{"formula": "Li + Zr system (two neutral atoms in free space)", "case": "lowest electronic state found, relative to the separated-atom limit", "xc": "scalar-relativistic ωB97M-V", "remark": "not checked against measurements", "interaction energy at a separation of 1.4 Å [eV]": 5.633, "interaction energy at a separation of 1.5 Å [eV]": 3.887, "interaction energy at a separation of 1.6 Å [eV]": 2.767, "interaction energy at a separation of 1.8 Å [eV]": 1.455, "interaction energy at a separation of 2 Å [eV]": 0.376, "interaction energy at a separation of 2.2 Å [eV]": -0.238}
{"formula": "indium gallium oxide (amorphous, 3 In per 1 Ga)", "case": "O atom (neighbours Ga at 1.91 Å (which has 5 O), Ga at 1.93 Å (5 O), In at 2.13 Å (5 O); 3.03 Å from the defect) at an O vacancy (charge 0; the missing O was bonded to 1 In and 2 Ga; nearest metals Ga at 2.0 Å, In at 2.0 Å, Ga at 2.7 Å, Ga at 3.2 Å and In at 3.5 Å), 1 eV broadening applied, energy calibrant: measured ZnO peak", "xc": "r²SCAN with half a core hole", "remark": "such values missed their lab check; a learned potential made the glass", "X-ray absorption onset E_onset at the O K edge (0.25 Mb criterion) [eV]": 531.80, "center of gravity of the O K-edge absorption from 528 to 548 eV [eV]": 539.19, "O K-edge XAS peak position (1st of 3 peaks) [eV]": 534.3, "O K-edge absorption peak energy (2nd of 3 peaks) [eV]": 541.0, "energy of the 3rd of 3 absorption maxima at the oxygen K edge [eV]": 545.9}